First-principles data

## Fe2ZnSi (P4/mmm), +1.5% uniaxial strain along [001]
TM results
magnetization M: 0.34 μB/atom

## Sr₂CaTl₂As₄ (C2/m)
PET-MAD-S 1.6 (machine-learned potential) results
formation energy: -0.80 eV/atom

## In₅N₂P₂Sb (I-4m2)
PBEsol results
V/N: 22.5 Å³/atom

## TiIrCoPt (F-43m)
optPBE-vdW results
lowest Γ-point phonon frequency excluding acoustic modes (imaginary reported as negative): 69.48 cm-1

## V₅RhIn₂ (P-4m2), +4.5% shear strain between [100] and [001]
r2SCAN-L results
computed E_g: 0.00 eV

## Nb₂Mg (I4/mmm)
r2SCAN results
remark: doubtful
unit-cell edge length c: 9.543 angstrom

## RhAgF₆ (R-3)
TM results
density of states within about 0.2 eV of the Fermi energy: 0.537 states/eV per atom
spin polarization around the Fermi energy: -92.20 %
maximum spin magnetic moment on a single atom: 0.798 Bohr magnetons

## Fe2PdCo6 (C2/m)
HSE06 results
remark: doubtful: it includes the strain energy of another functional's geometry
formation energy: -0.10 eV/atom

## GdNbSe₄ (C2/c)
MS-B86bl results
density of states within about 0.4 eV of the Fermi energy: 0.131 states/eV per atom
spin polarization around the Fermi energy: 8.29 %
maximum spin magnetic moment on a single atom: 6.834 Bohr magnetons

## NbWPd₈ (P4/m)
r2SCAN results
density of states within about 0.2 eV of the Fermi energy: 0.650 states/eV per atom

## Ni₆Cu₂Zn (Fmmm)
PET-OMat-S (machine-learned potential) results
remark: without LO-TO splitting
highest phonon wavenumber at q = 0 (without LO–TO splitting): 260 cm-1

## CaRh₃Ge₂ (P6/mmm), -1% uniaxial strain along [0001]
PBEsol results
V/N: 16.7 Å³/atom